Simulation summary

r2SCAN+rVV10 gives the reaction O-H* + O-SiH(NMe2)2* → (O)2SiH(NMe2)* + HNMe2 (later ligand exchange; following O-H* + SiH(NMe2)3 → O-SiH(NMe2)2* + HNMe2; the grafted Si is bonded to one O of the surface) on OH/H-terminated Si(100)-(2×1) (one of each per dimer, all OH on the same side of the dimer row) (lateral cell size 1.18 nm²) (remark: may be largely strain) a length of the new silicon–oxygen bond in the reaction product of 1.65 Å.
r2SCAN+rVV10 predicts that the reaction O-SiH2(NHtBu)* + iPrOH → O-SiH2(OiPr)* + tBuNH2 (co-reactant's ligand exchange; following O-H* + SiH2(NHtBu)2 → O-SiH2(NHtBu)* + tBuNH2; the grafted Si is bonded to one O of the surface) on α-cristobalite SiO2(101) with 4.9 single silanols per nm² (1.63 nm² cell) has a length of the new silicon–oxygen bond in the reaction product of 1.67 Å and a length of the new hydrogen–oxygen bond in the reaction product of 0.97 Å.